## Ge1 W1 [P4/nmm, no. 129]
rVV10 results
electronic density of states near the Fermi level (within about 0.2 eV): 0.196 states/eV per atom
Fermi-surface average of v$_F$: 4.371 10⁵ m/s

## Mn2Pd4InSb [R-3m]
r²SCAN results
electronic density of states near the Fermi level (within about 0.2 eV): 0.372 states/eV per atom
spin polarization near the Fermi level: -14.75 %
highest spin magnetic moment among all atomic sites: 4.318 Bohr magnetons